{"formula": "Nb4GeC2", "sg": "Cmcm", "xc": "r2SCAN", "real part of the dielectric function at 633 nm": -0.68, "Im(ε) at 633 nm": 26}